Simulation summary

With r2SCAN, we obtain for Bi2Ni2Ba in #12 a nearest neighbours (Ni–Bi) of 2.59 Å and a nearest neighbours (Ba–Ni) of 3.33 Å.